First-principles data

Crystal & Space group & System & Theory & Remark & Result \\
\hline
CdAs$_{2}$ (cadmium diarsenide) & I4$_{1}$22, no. 98 & (211)-oriented surface & DFT-r2SCAN & perhaps lowered by a distortion & surface energy per unit area 0.52 J/m2 \\
CoPd$_{5}$Si$_{2}$ & P$\bar{1}$, no. 2 & (1$\bar{1}$0)-oriented surface & DFT-r2SCAN & - & work function 4.96 eV \\
ZrFeSi & P4/nmm, no. 129 & - & DFT-r2SCAN & - & formation energy per atom -0.70 eV atom⁻¹ \\
W2AlB2 & Cmmm & (130) surface & DFT-PBEsol & - & work function 4.94 eV \\
Fe$_{3}$GaO$_{6}$ & P3, no. 143 & - & DFT-HSE06 & - & maximum local magnetic moment 3.97 μ_B; saturation magnetization 0.20 T; energy by which FM order is favored over the best competing order -196 meV per magnetic atom \\
Na2Se2O7 & C2/c & - & G0W0 from r²SCAN & - & lowest direct QP gap from one-shot GW starting from r2SCAN 7.18 eV; energy of the minimum direct gap above E$_{g}$ in r²SCAN-based G₀W₀ 0.00 eV \\
Ru$_{2}$MnAl & Fm$\bar{3}$m, no. 225 & - & DFT-r2SCAN & - & crystal density 8.97 g/cm³; energy above the convex hull of competing phases -40 meV atom⁻¹; energy of cohesion 5.34 eV atom⁻¹; electronic density of states at the Fermi level N(E$_{F}$) 0.41 per eV per atom \\
MgZrN$_{2}$ & R$\bar{3}$m, no. 166 & - & r²SCAN+rVV10 & - & total magnetic moment per atom 0.00 μ_B/atom \\